DFT results

silicon, substitutional Cu (CuSi), charge -2, spin 1/2, about Cs symmetry, nucleus: Si with 1 Cu at 2.27 Å and 3 Si at 2.33 to 2.37 Å, 3.61 Å from the atom with the most spin, mean of 2 alike | HSE06 (remark: the isotropic part lacks core polarization) | smallest-magnitude principal value of the ²⁹Si hyperfine tensor -45.0 MHz | middle principal silicon-29 HFC value by magnitude -46.7 MHz | largest-magnitude principal value of the ²⁹Si hyperfine tensor -68.8 MHz
4H-SiC [P63mc], B on C's site, 4H polytype, charge +1, spin 1, on the quasi-cubic site of C, about Cs symmetry, nucleus: Si with 4 C at 1.88 to 1.90 Å, 3.21 Å from the atom with the most spin | HSE06 (remark: the ground state is unsure; the isotropic part lacks core polarization) | smallest-magnitude principal value of the ²⁹Si hyperfine tensor 5.40 MHz | middle principal silicon-29 HFC value by magnitude 5.72 MHz | largest-magnitude principal value of the ²⁹Si hyperfine tensor 7.46 MHz
β-silicon nitride, Au interstitial defect (Au_i), charge -2, spin 1/2, about Cs symmetry, nucleus: Si with 4 N at 1.78 to 1.89 Å and 1 Si at 2.47 Å, with the most spin, mean of 2 alike | HSE06 (remark: this charge is never the stable one; the isotropic part lacks core polarization) | smallest-magnitude principal value of the ²⁹Si hyperfine tensor -183 MHz | middle principal silicon-29 HFC value by magnitude -185 MHz | largest-magnitude principal value of the ²⁹Si hyperfine tensor -255 MHz